Simulation summary

| Formula | Space group | Case | Theory | Remark | Result |
|---|---|---|---|---|---|
| trigonal V₂W₃CN₄ | P3m1, #156 | - | DFT (r2SCAN) | - | average DOS within approximately ±0.2 eV of the Fermi level 0.397 states/eV per atom |
| tetragonal Sr₂Zn | I4/mmm, #139 | - | hybrid DFT (HSE06) | doubtful | average DOS within approximately ±0.2 eV of the Fermi level 0.869 states/eV per atom; avg. Fermi velocity vF 3.938 10⁵ m/s |
| hexagonal YNi₃Ag₂ | P6/mmm, #191 | - | DFT (LDA) | - | average DOS within approximately ±0.2 eV of the Fermi level 0.700 states/eV per atom |
| tetragonal MgWRh₂ | P4/mmm, #123 | (100) biaxial strain, ε∥ = +4.5%, ε⊥ = 0 | DFT (r2SCAN) | - | average DOS within approximately ±0.2 eV of the Fermi level 0.670 states/eV per atom; avg. Fermi velocity vF 4.757 10⁵ m/s; strain energy per atom 64.50 meV per atom; mean in-plane stress (negative in compression) 13.73 GPa |
| tetragonal FeCd₂Ag | P4/mmm, #123 | (001) biaxial strain, ε∥ = +3%, ε⊥ = 0 | hybrid DFT (HSE06) | - | average DOS within approximately ±0.2 eV of the Fermi level 0.333 states/eV per atom; spin polarization P close to the Fermi level -29.86 %; maximum atom-resolved spin moment 3.457 μ_B; strain energy per atom 15.16 meV per atom; mean in-plane stress (negative in compression) 3.903 GPa |
| orthorhombic Co₄ZrTaSi₄ | Cmmm, #65 | - | MS-B86bl | - | average DOS within approximately ±0.2 eV of the Fermi level 0.400 states/eV per atom |
| rhombohedral Co₃PtSi₄ | R3, #146 | - | vdW-DF3-opt2 | - | average DOS within approximately ±0.2 eV of the Fermi level 0.429 states/eV per atom |
| MgY2Ni2 | Immm | at 1.5 GPa | DFT (r2SCAN) | - | average DOS within approximately ±0.2 eV of the Fermi level 0.707 states/eV per atom |